PET-OMAD, Reuss's bound at 300 K (on a structure that the potential relaxed and DFT didn't) run on Hf6N (space group R-3, rhombohedral) finished: Reuss bulk modulus at 300 K by a learned potential = 115 GPa
a learned potential, Reuss's bound at 300 K, on a structure that the potential relaxed and DFT didn't run on Ba4Hg3 (space group I-43d, cubic) finished: Reuss bulk modulus at 300 K by a learned potential = 18.9 GPa